{"formula": "ordered Mg0.5Zn0.25Cd0.25Te", "sg": "Pm", "case": "-1.2% biaxial strain in the (001) plane", "xc": "r2SCAN meta-GGA", "ΔE vs. the undeformed cell [meV atom⁻¹]": 1.924, "average in-plane stress (σxx + σyy)/2 (tensile > 0) [GPa]": -0.786}
{"formula": "InSi2", "sg": "R-3m", "xc": "r2SCAN meta-GGA", "mass per unit volume [g/cm^3]": 4.458, "avg. NN distance rNN [angstrom]": 2.597, "lattice constant a [angstrom]": 3.733, "c-axis length [angstrom]": 15.83, "mean distance d_avg of the 7 nearest atoms from the Si site [angstrom]": 2.768}
{"formula": "Rb2Cs2HgP2 (rubidium cesium mercury phosphide)", "sg": "R-3m", "xc": "DFT (PBEsol)", "formation energy per atom [eV per atom]": -0.4}
{"formula": "1T-SiTe2", "case": "+1% uniaxial strain along [11-20]", "xc": "rVV10", "calculated bandgap energy [eV]": 0.0}